First-principles data

CoMoV3Ti3 (Fmmm) was studied in r2SCAN, where its theoretical band-gap energy equals 0.00 eV.